Calculated properties

| crystal | case | theory | remark | r(O-Si) [angstrom] | d(O–Mg_ads) [angstrom] |
|---|---|---|---|---|---|
| silanol-terminated SiO2 (α-cristobalite, (101) face) with 4.9 single ≡Si–OH sites per nm² | surface O atom (bonded to Si, and to Mg of the adsorbate; 0.3 Å below the adsorbate-free surface's top heavy atom) beside the adsorbed product of the step O-Mg(C5H5)* + O3 → O-Mg(C5H5O3)* (earlier: MgCp2 binds at O-H and loses Cp as CpH), coverage 0.61 per nm² | r2SCAN+rVV10 | the product may have lower forms | 1.57 | 1.90 |